{"compound": "wurtzite GaN", "system": "Mg_Ga-Mg_Ga, charge -1, spin 1/2, about Cs symmetry, nucleus: Mg with 4 N at 2.00 to 2.14 Å, part of the defect, 2.14 Å from the atom with the most spin", "method": "PBEsol on HSE06 geometries", "remark": "the isotropic part lacks core polarization", "isotropic ²⁵Mg hyperfine coupling a [MHz]": 2.81, "axial ²⁵Mg hyperfine coupling b (A∥ = a + 2b) [MHz]": -0.82}
{"compound": "B1 MgO", "system": "Al_Mg-V_Mg, charge 0, spin 1/2, about Cs symmetry, nucleus: Mg with 6 O at 2.04 to 2.14 Å, 2.14 Å from the atom with the most spin, mean of 2 alike", "method": "r2SCAN on HSE06 geometries", "remark": "HSE06, which gave the structure, may spread the hole too far; its structure isn't quite that of the measured centre; the isotropic part lacks core polarization", "isotropic ²⁵Mg hyperfine coupling a [MHz]": 1.83, "axial ²⁵Mg hyperfine coupling b (A∥ = a + 2b) [MHz]": -0.14}
{"compound": "β-Si3N4", "space_group": "P63/m", "system": "Al on Si's site next to Mg on Si's site, charge 0, spin 1/2, about C1 symmetry, nucleus: Mg with 4 N at 1.91 to 2.05 Å, part of the defect, 2.05 Å from the atom with the most spin", "method": "hybrid DFT (HSE06)", "remark": "the isotropic part lacks core polarization", "isotropic ²⁵Mg hyperfine coupling a [MHz]": 2.79, "axial ²⁵Mg hyperfine coupling b (A∥ = a + 2b) [MHz]": -0.23}
{"compound": "monoclinic ZrO2", "system": "F_O-Mg_Zr, charge 0, spin 1/2, on the O site with 3 Zr at a mean 2.09 Å, about C1 symmetry, nucleus: Mg with 1 F at 2.06 Å and 6 O at 2.14 to 2.45 Å, part of the defect, 2.18 Å from the atom with the most spin", "method": "r2SCAN on HSE06 geometries", "remark": "this charge is never the stable one; the isotropic part lacks core polarization", "isotropic ²⁵Mg hyperfine coupling a [MHz]": 2.13, "axial ²⁵Mg hyperfine coupling b (A∥ = a + 2b) [MHz]": -0.22}
{"compound": "theta-Al2O3", "space_group": "C2/m", "system": "Ga_Al-Mg_Al, charge +1, spin 1, on the Al site with 4 O at a mean 1.77 Å and the Al site with 6 O at a mean 1.93 Å, about C1 symmetry, nucleus: Mg with 6 O at 1.94 to 2.12 Å, part of the defect, 2.12 Å from the atom with the most spin", "method": "DD-PBE0 on HSE06 geometries", "remark": "the isotropic part lacks core polarization", "isotropic ²⁵Mg hyperfine coupling a [MHz]": 1.90, "axial ²⁵Mg hyperfine coupling b (A∥ = a + 2b) [MHz]": 0.14}
{"compound": "HfZrO4", "space_group": "Pc", "system": "La on Hf's site next to Mg on Hf's site, polar orthorhombic phase, Hf and Zr in alternate (001) planes, charge 0, spin 1/2, about C1 symmetry, nucleus: Mg with 6 O at 2.00 to 2.27 Å, part of the defect, 3.09 Å from the atom with the most spin", "method": "PBEsol on HSE06 geometries", "remark": "a lower, rearranged state exists; the isotropic part lacks core polarization", "isotropic ²⁵Mg hyperfine coupling a [MHz]": 0.18, "axial ²⁵Mg hyperfine coupling b (A∥ = a + 2b) [MHz]": -0.11}
{"compound": "β-Ga2O3", "space_group": "C2/m", "system": "Mg_Ga-Si_Ga, charge +1, spin 1/2, on the Ga site with 4 O at a mean 1.84 Å and the Ga site with 6 O at a mean 2.00 Å, about C1 symmetry, nucleus: Mg with 6 O at 2.00 to 2.14 Å, part of the defect, 2.14 Å from the atom with the most spin", "method": "DD-PBE0 on HSE06 geometries", "remark": "the isotropic part lacks core polarization", "isotropic ²⁵Mg hyperfine coupling a [MHz]": 1.71, "axial ²⁵Mg hyperfine coupling b (A∥ = a + 2b) [MHz]": -0.27}
{"compound": "wurtzite AlN", "space_group": "P63mc", "system": "Be on Al's site next to Mg on Al's site, charge 0, spin 1, about C1 symmetry, nucleus: Mg with 4 N at 1.99 to 2.21 Å, part of the defect, 3.8 Å from the atom with the most spin", "method": "PBEsol on HSE06 geometries", "remark": "the isotropic part lacks core polarization", "isotropic ²⁵Mg hyperfine coupling a [MHz]": 2.10, "axial ²⁵Mg hyperfine coupling b (A∥ = a + 2b) [MHz]": -0.88}